crystal	space group	system	theory	result
SnGe3Se2Te2	Pm	-2% biaxial strain in the (001) plane	LDA	energy relative to the unstrained cell 8.198 meV/atom; mean in-plane stress, positive in tension -2.734 GPa
rock-salt HfC	No. 225	sheared by +2.25% between the [001] and [110] axes	PET-MAD-S 1.6 (machine-learned potential)	energy relative to the unstrained cell 3.061 meV/atom; shear stress 3.530 GPa
Pb2MgS2Se	P-3m1	+3% biaxial strain in the (0001) plane	PBEsol	energy relative to the unstrained cell 10.99 meV/atom; mean in-plane stress, positive in tension 2.483 GPa
monoclinic SnGeSiN4	No. 6	under biaxial strain of -0.5% in the (100) plane	PBE	energy relative to the unstrained cell 0.521 meV/atom; mean in-plane stress, positive in tension -1.181 GPa
orthorhombic TaVN2	No. 44	-3% uniaxial strain parallel to [010]	PBEsol	energy relative to the unstrained cell 23.85 meV/atom; uniaxial stress, positive in tension -26.70 GPa
rhombohedral MgScAlO4	No. 160	-1.6% uniaxial strain parallel to [11-20]	PBEsol	energy relative to the unstrained cell 1.849 meV/atom; uniaxial stress, positive in tension -3.300 GPa
rhombohedral CdPSe3	No. 148	under biaxial strain of -2% in the (0001) plane	r2SCAN+D3(BJ)	energy relative to the unstrained cell 7.541 meV/atom; mean in-plane stress, positive in tension -2.393 GPa
SnPbSi2Ge4	I-4	-2% biaxial strain in the (001) plane	PBEsol	energy relative to the unstrained cell 7.009 meV/atom; mean in-plane stress, positive in tension -2.252 GPa
MgCo6Ge6	P6/mmm	+1.5% biaxial strain in the (0001) plane	PET-OMAD-S (machine-learned potential)	energy relative to the unstrained cell 5.805 meV/atom; mean in-plane stress, positive in tension 4.756 GPa
cubic VGe3	No. 223	+0.75% uniaxial strain parallel to [111]	CHGNet 0.3.0 (machine-learned potential)	energy relative to the unstrained cell -21.91 meV/atom; uniaxial stress, positive in tension -8.420 GPa
monoclinic SnSi5Ge6	No. 8	under uniaxial strain of +2.4% in the [100] direction, other dimensions fixed	PET-OMAD-S (machine-learned potential)	energy relative to the unstrained cell 5.128 meV/atom; uniaxial stress, positive in tension 3.053 GPa
monoclinic Cd5ZnSSe5	No. 6	+1.2% uniaxial strain parallel to [010]	SevenNet-l3i5 (machine-learned potential)	energy relative to the unstrained cell 0.549 meV/atom; uniaxial stress, positive in tension 0.510 GPa